Computed values

Formula & System & Functional & Remark & log10 of the forward rate constant in site⁻¹ s⁻¹ at 200 °C and unit coverages & log10 of the forward rate constant in site⁻¹ s⁻¹ at 300 °C and unit coverages & log10 of the forward rate constant in site⁻¹ s⁻¹ at 400 °C and unit coverages \\
\hline
N$_2$H$_4$* + Br* → NH$_2$NH* + HBr* over Mo(110) at an Br precoverage of 5.3 per nm² & simulation cell of 1.12 nm² in the surface plane & harmonic transition-state theory on RPBE//rev-vdW-DF2 & the layer rearranges into a higher form than its reference, and a lower one may exist; a lower minimum lies just before the saddle & -3.9 & -0.9 & 1.3 \\